Calculated properties

compound  space group  case  functional  Voronoi spin population of the atom [electrons]
diamond cubic Si  Fd-3m  B on Si's site next to interstitial Fe, charge +1, spin 2, about Cs symmetry, nucleus: Fe with 1 B at 2.17 Å and 9 Si at 2.44 to 2.87 Å, part of the defect and with the most spin  PBEsol on HSE06 geometries  2.245